Simulation summary

## SrZn2Si2 [I4/mmm]
r2SCAN meta-GGA results
compression modulus: 72 GPa

## MnScInS4 [Imma]
r2SCAN meta-GGA results
compression modulus: 76 GPa

## Ca5As4 [Cmce]
r2SCAN+rVV10 results
compression modulus: 52 GPa

## Ba6Te5Se [C2/m]
r2SCAN+rVV10 results
compression modulus: 34 GPa

## MgNi4In8 [I4/mmm]
r2SCAN meta-GGA results
compression modulus: 90 GPa

## SrRh3Ga2 [P6/mmm]
r2SCAN meta-GGA results
compression modulus: 134 GPa

## ordered Zr2Ga0.5Al0.5C [P-6m2]
r2SCAN meta-GGA results
compression modulus: 134 GPa

## CaPdGa2Si [Cmcm]
r2SCAN meta-GGA results
compression modulus: 87 GPa

## MgTiCoIr [F-43m]
r2SCAN meta-GGA results
compression modulus: 159 GPa

## CaYIn2 [P4/mmm]
r2SCAN meta-GGA results
compression modulus: 48 GPa

## BaSr2O3 [P-3m1]
r2SCAN meta-GGA results
compression modulus: 86 GPa

## TiTa3Ga2C2 [P3m1]
r2SCAN meta-GGA results
compression modulus: 196 GPa